1. monoclinic indium gallium titanium fluoride InGaTiF$_6$ [C2]: r2SCAN+U+rVV10 formation energy -2.76 eV per atom
2. (O2)SnF5 [C2]: r2SCAN+rVV10 formation energy -1.73 eV per atom
3. cubic cadmium oxide CdO [F$\bar{4}$3m]: r2SCAN meta-GGA formation energy -1.16 eV per atom; vs experiment: CdO (cubic, Fm-3m): formation enthalpy -60.86 kcal/mol (298 K)
4. pyrochlore Ce$_2$Zr$_2$O$_7$: r2SCAN+U formation energy -3.89 eV per atom
5. cubic tungsten oxide WO$_3$ [Im$\bar{3}$]: r2SCAN meta-GGA formation energy -2.27 eV per atom; vs experiment: WO3 (monoclinic, P21/c): formation enthalpy -2.184 eV/atom (298 K)
6. monoclinic calcium bismuth oxide CaBi$_2$O$_4$ [C2/m]: r2SCAN+rVV10 formation energy -1.90 eV per atom
7. triclinic calcium tungsten oxide CaW$_2$O$_6$ [P1]: r2SCAN+U formation energy -2.44 eV per atom
8. monoclinic LiAlSi$_4$O$_{10}$ [P2/c]: r2SCAN meta-GGA formation energy -3.03 eV per atom; vs experiment: LiAlSi4O10 (petalite): formation enthalpy -4886.5 kJ/mol (298.15 K)
9. SrHfF6 [P21/c]: r2SCAN meta-GGA formation energy -4.17 eV per atom
10. tetragonal gallium molybdenum oxide Ga$_2$MoO$_6$ [P4$_2$/mnm]: r2SCAN meta-GGA formation energy -2.01 eV per atom
11. BeP2O6 [C2221]: r2SCAN meta-GGA formation energy -2.49 eV per atom
12. Ti4C3O [Cmmm]: r2SCAN meta-GGA formation energy -1.50 eV per atom